{"compound": "tetragonal NiCuTi4", "space_group": "P4/mmm", "system": "at p = 4 GPa", "method": "r²SCAN+rVV10", "calculated VBM–CBM gap [eV]": 0.00}
{"compound": "orthorhombic Al2In3P3Sb2", "space_group": "Imm2", "system": "under uniaxial strain of +1% in the [100] direction, other dimensions fixed", "method": "HSE06", "calculated VBM–CBM gap [eV]": 1.07}
{"compound": "orthorhombic Hf3GeN", "space_group": "Cmcm", "system": "(100) biaxial strain, ε = -1.6%", "method": "PBEsol", "calculated VBM–CBM gap [eV]": 0.00}
{"compound": "rhombohedral NbMn2CuO6", "space_group": "R3", "method": "HSE06", "calculated VBM–CBM gap [eV]": 1.75}
{"compound": "NbPd", "space_group": "P4/mmm", "method": "HSE06", "calculated VBM–CBM gap [eV]": 0.00}
{"compound": "monoclinic HgCu2GeS2Te2", "space_group": "C2", "method": "HSE06", "calculated VBM–CBM gap [eV]": 0.66}
{"compound": "Mo4PtNi", "space_group": "Pm", "system": "on the lattice of Ru4PtNi", "method": "HSEsol", "calculated VBM–CBM gap [eV]": 0.00}
{"compound": "orthorhombic SnSi2", "space_group": "Pmna", "system": "uniaxial strain ∥ [010]: +1%", "method": "HSE06", "calculated VBM–CBM gap [eV]": 0.00}